[r2SCAN] CaLaCuTe3 [P21/m]: energy of formation = -1.4 eV per atom
[r2SCAN+SOC] BaAu2GaAl [P4/nmm] (remark: doubtful: it includes the strain energy of another functional's geometry): energy of formation = -0.7 eV per atom